Computed values

Ga3CoSc [Pm-3m] / r²SCAN / logarithmic volume derivative of the magnetic moment: 5.94 / bulk modulus under hydrostatic loading: 109 GPa
TlBBr3 [P21/c] / r²SCAN+rVV10 / average net Bader charge per Tl atom: 0.73 e / average net Bader charge per B atom: 1.05 e / average net Bader charge per Br atom: -0.59 e
Rh2MnZr [Fm-3m] / r²SCAN / unscreened plasma energy of the conduction electrons: 3.75 eV / lowest plasmon excitation energy: 12.65 eV / −ε′/ε″ (633 nm): 0.08 / opaque-surface solar absorptance α_sol: 44 % / T_vis of a 10 nm film: 27 % / mean imaginary dielectric constant ε₂ due to interband transitions at wavelengths of 800 to 2500 nm: 37
TiPd6Au2 [C2/m] / r²SCAN / Fermi-level density of states g(EF) in the presence of SOC: 0.42 per eV per atom